{"compound": "Ru(0001) with one hcp-bound O atom per four top-layer Ru atoms (2×2 periodicity)", "system": "surface O atom (bonded to 3 Ru, and to Si of the adsorbate; 0.4 Å above the adsorbate-free surface's top heavy atom) beside the adsorbed product of the step SiMe3(NMe2) → SiMe3* + NMe2*, adsorbate coverage of 0.99 per nm²", "method": "r2SCAN+rVV10", "remark": "the product may have lower forms", "shortest bond length O-Ru [Å]": 2.15, "longest bond length O-Ru [Å]": 2.20, "bond length O-Si (to the adsorbate) [Å]": 1.68}
{"compound": "alpha-quartz silicon(IV) oxide", "system": "point defect Y(Si), charge +1, spin 1, about C1 symmetry, nucleus: Y with 7 O at 1.99 to 2.74 Å, part of the defect, 3.24 Å from the atom with the most spin", "method": "DD-PBE0 on HSE06 geometries", "remark": "a lower, rearranged state exists; the isotropic part lacks core polarization", "isotropic ⁸⁹Y hyperfine coupling a [MHz]": 3.33, "axial ⁸⁹Y hyperfine coupling b (A∥ = a + 2b) [MHz]": -0.09}
{"compound": "second transition state (TS2) on the pathway in which HF2⁻ attacks Si(OH)3-OSiH3 (a cluster representing SiO2) in water and breaks its Si–O bond", "system": "2 further explicit waters, etchant at 1 mol/L, associative path; at this point: H transfer", "method": "B3LYP-D4/C-PCM", "Si-O distance (bond to the leaving group) [Å]": 1.905, "magnitude of the imaginary frequency [cm-1]": 69}
{"compound": "gaseous SiCl3(NSi2H6)", "system": "name: trichloro(disilylamino)silane", "method": "ωB97M-V//ωB97X-D3(BJ)", "N 2p share of the orbital emptied by vertical ionization [%]": 61, "H 1s share of the orbital emptied by vertical ionization [%]": 24, "Cl 3p share of the orbital emptied by vertical ionization [%]": 10, "root-mean-square radius of the orbital emptied by vertical ionization [Å]": 2.0}
{"compound": "dissociative electron attachment to gas-phase SnCl3(OSiH3) forming SiH3O⁻ and SnCl3", "method": "r2SCAN-D4//ωB97X-D3(BJ)", "remark": "not checked against measurements", "thermochemical threshold energy at 0 K [eV]": 0.45}
{"compound": "Al occupying the Ru sublattice at the Σ9 (221)[1-10] symmetric tilt boundary of CsCl-structured RuAl", "system": "solute coverage 3.75 atoms/nm²", "method": "r²SCAN", "shortest Al-Ru distance [Å]": 2.46, "shortest Al-Al distance [Å]": 2.56, "Bader charge of the Al solute [e]": 1.40, "expansion normal to the boundary, relative to the clean one [Å]": 0.15}
{"compound": "chlorinated α-Al2O3(0001), with 5.1 terminal Cl and 5.1 bridging OH per nm²", "system": "etch step *AlCl + *OH + HCl(g) → *AlCl-Cl + H2O(g) (HCl turning OH into H2O), surface unit cell of 1.37 nm²", "method": "rev-vdW-DF2//r2SCAN+rVV10", "remark": "not checked against measurements; the product is barely a minimum", "reverse barrier (from the adsorbed products) [eV]": 0.00}
{"compound": "zinc-blende aluminium arsenide", "space_group": "F-43m", "system": "point defect N(As), defect conc. 1E20/cm³, charge 0", "method": "HSE06 (partly with r2SCAN force constants) + T-matrix and Boltzmann transport", "remark": "the same calculation in r2SCAN missed its lab check", "mean phonon-defect scattering rate (0.5 THz) [ns⁻¹]": 0.013, "mean phonon-defect scattering rate (1 THz) [ns⁻¹]": 0.25, "mean phonon-defect scattering rate (1.5 THz) [ns⁻¹]": 1.6, "mean phonon-defect scattering rate (2 THz) [ns⁻¹]": 6.9, "mean phonon-defect scattering rate (3 THz) [ns⁻¹]": 52, "mean phonon-defect scattering rate (4 THz) [ns⁻¹]": 110}